Simulation summary

crystal & system & method & remark & initial-state Zn 1s core-level binding energy shift relative to the Zn average in the defect-free film [eV] & initial-state Zn 1s core-level binding energy shift relative to the same atom in the defect-free structure [eV] \\
\hline
reduced-density amorphous InGaZnO4 (ρ = 4.75 g cm⁻³) & Zn atom (bonded to 4 O; 3.13 Å from the defect) at an O vacancy (charge +2; the missing O was bonded to 2 In and 1 Ga; nearest metals Ga at 1.7 Å, In at 2.5 Å, In at 2.7 Å, Zn at 3.1 Å and In at 3.4 Å) & r²SCAN & not checked against measurements; a learned potential made the glass; without the cell's charged background, about 0.2 eV higher per unit of positive charge; with the core hole its sign may differ & -0.09 & 0.47 \\